Simulation summary

Within BEEF-vdW, Hf2ZrTe3S2Se in Cm, #8 is found to have a cell volume per atom of 29.7 Å3/atom. Within HSE, Hf2InN in R-3m is found to have a cell volume per atom of 16.8 Å3/atom. Within PET-OMat-S (machine-learned potential), CaAg3Ga in I4mm, #107 is found to have a cell volume per atom of 21.7 Å3/atom. Within PET-MAD-S 1.6 (machine-learned potential), BaSrLa2Ag8 in Immm, #71 is found to have a cell volume per atom of 26.5 Å3/atom. Within GGA-PBEsol, Li2Ga2SSe3 in C2, #5 is found to have a bulk modulus B of 40 GPa. Hg2SnGeP4 in I-4, #82 (on the lattice of Hg2SnGeAs4) was studied in SevenNet-0 (machine-learned potential) (remark: without LO-TO splitting), where its highest-frequency Γ mode without LO–TO splitting equals 259 cm-1. Within mBEEF, Ti4Mo in I4/m, #87 is found to have an electronic DOS in a window of about ±0.2 eV centered on the Fermi energy of 1.524 states/eV per atom. Within r²SCAN, RuIrNi2Si8 in P4/mmm, #123 is found to have a cell volume per atom of 14.0 Å3/atom. Mg2SiGeN4 in Pc was studied in r²SCAN, where its mh* (harmonic average over directions) equals 1.667 m0, its largest normal-mode wavenumber at the simulation cell's Brillouin-zone center equals 894.1 cm-1 and its mixing enthalpy with respect to Pna21 MgSiN2 and Pna21 MgGeN2 equals 2.766 meV/atom. Within GGA-PBEsol, BaYTe2 in R-3m is found to have a ΔEf of -1.59 eV atom⁻¹. AgGa2AsS2 in I-4m2 (at 1 GPa) was studied in r²SCAN, where its computed E_gap equals 0.68 eV. Co2NiZnN in P4/mmm, #123 was studied in HSE (remark: without LO-TO splitting), where its highest-frequency Γ mode without LO–TO splitting equals 649 cm-1. Y2Sc2SeS3 in Pm was studied in DFT-LDA, where its electronic DOS in a window of about ±0.4 eV centered on the Fermi energy equals 0.453 states/eV per atom. Within HSE, ScHf3Ti2 in Amm2, #38 is found to have a cell volume per atom of 21.1 Å3/atom. InGaPSb in R3m, #160 (+3.6% uniaxial strain along [0001], other dimensions held) was studied in r²SCAN, where its lowest optical phonon frequency at Γ (imaginary shown as negative) equals 36.97 cm-1. RuPb4P4 in P1, #1 was studied in MACE-MPA-0 (machine-learned potential) (remark: without LO-TO splitting), where its highest-frequency Γ mode without LO–TO splitting equals 309 cm-1. Sc4NSe3 in Cmmm, #65 was studied in r²SCAN, where its electronic DOS in a window of about ±0.2 eV centered on the Fermi energy equals 0.409 states/eV per atom. RbTaOI2Br2 in C2 was studied in r²SCAN+D3(BJ), where its ΔEf equals -1.76 eV atom⁻¹. Within HISS, Sc2Se2Te in Immm, #71 is found to have a cell volume per atom of 27.0 Å3/atom. Within r²SCAN+D3(BJ), IrSnSe4 in C2/m, #12 (+1.6% biaxial strain in the (100) plane) is found to have an electronic DOS in a window of about ±0.2 eV centered on the Fermi energy of 0.629 states/eV per atom, a strain energy of 5.664 meV/atom and a mean in-plane stress σ∥ (positive = tensile) of 2.442 GPa. Within GGA-PBEsol, YRuAl2 in Cmcm, #63 (on the lattice of YCoAl2) is found to have an electronic DOS in a window of about ±0.2 eV centered on the Fermi energy of 0.641 states/eV per atom. Within GGA-PBEsol, VMo2N3 in R32, #155 is found to have a cell volume per atom of 9.4 Å3/atom. Within GGA-PBEsol, CaZnTa2N2O4 in I-42m, #121 (remark: doubtful: the cell and its end members may not have kept one structure) is found to have a mixing enthalpy with respect to I4/mcm CaTaNO2 and I4/mcm ZnTaNO2 of -4.853 meV/atom. calcite LuBO3 was studied in HSE12s, where its computed E_gap equals 7.38 eV. Within r²SCAN, IrB in P63/mmc (remark: without LO-TO splitting) is found to have a highest-frequency Γ mode without LO–TO splitting of 639 cm-1. Within SCAN+rVV10, Y2MoO2 in I4/mmm, #139 (remark: not the ground state) is found to have a magnetic moment of 0.80 Bohr magnetons per atom. Within r²SCAN, In2GaAlSb2P2 in P1, #1 is found to have a cell volume per atom of 27.0 Å3/atom. Within GGA-PBEsol, Ba2MgIn3 in Cm, #8 (remark: without LO-TO splitting) is found to have a highest-frequency Γ mode without LO–TO splitting of 216 cm-1. Within DFT-LDA, Cs2ZrSe3 in Cmcm (remark: doubtful: it includes the strain energy of another functional's geometry) is found to have a ΔEf of -1.39 eV atom⁻¹. Within GFN1-xTB (tight binding), GeSi5C2 in Amm2, #38 is found to have a computed E_gap of 0.00 eV. Within HSE, Pt3Sn2Pb in R32, #155 is found to have a computed E_gap of 0.00 eV. Within r²SCAN+rVV10, CdSn2I6 in C2/m, #12 (-1% uniaxial strain along [100]) is found to have a lattice parameter a of 15.86 Å, a lattice parameter b of 4.399 Å, a c-axis length of 10.40 Å, a ρ of 5.243 g/cm³, an average nearest-neighbor distance of 3.078 Å and a distance from cadmium to the closest atom in its first coordination shell of 3.001 Å.